First-principles data

| Formula | Space group | Theory | Result |
|---|---|---|---|
| Li6CrCl8 | I4/mmm | HSE06 hybrid DFT | size of the largest magnetic moment inside any chromium atomic sphere 3.47 μB |
| Li5Mn2Fe3O10 | P-1 | HSE06 hybrid DFT | size of the largest magnetic moment inside any iron atomic sphere 4.02 μB; size of the largest magnetic moment inside any manganese atomic sphere 3.22 μB; size of the largest magnetic moment inside any oxygen atomic sphere 0.23 μB |
| Li6NiFe(CO3)2(PO4)2 | Pm | HSE06 hybrid DFT | size of the largest magnetic moment inside any iron atomic sphere 3.42 μB; size of the largest magnetic moment inside any nickel atomic sphere 1.72 μB |
| Ba2InZrO6 | Fm-3m | HSE06 hybrid DFT | size of the largest magnetic moment inside any oxygen atomic sphere 0.18 μB |
| La-438 (La4Ni3O8) | I4/mmm | HSE06 hybrid DFT | size of the largest magnetic moment inside any nickel atomic sphere 1.44 μB |
| K2LiCeCl6 | P21/c | HSE06 hybrid DFT | size of the largest magnetic moment inside any cerium atomic sphere 0.98 μB |
| olivine-type CaMnGeO4 | - | HSE06 hybrid DFT | size of the largest magnetic moment inside any manganese atomic sphere 4.29 μB |
| Ba2LuCu3O7 | Pmmm | HSE06 hybrid DFT | size of the largest magnetic moment inside any copper atomic sphere 0.66 μB |
| Ba3Sc2ZrO9 | P-3m1 | HSE06 hybrid DFT | size of the largest magnetic moment inside any oxygen atomic sphere 0.44 μB |
| Ba2CaNi3F12 | R-3m | HSE06 hybrid DFT | size of the largest magnetic moment inside any nickel atomic sphere 1.75 μB |
| LaMgFe2O6 | P1 | HSE06 hybrid DFT | size of the largest magnetic moment inside any iron atomic sphere 3.93 μB |
| SrAgF4 | C2/m | HSE06 hybrid DFT | size of the largest magnetic moment inside any silver atomic sphere 0.62 μB |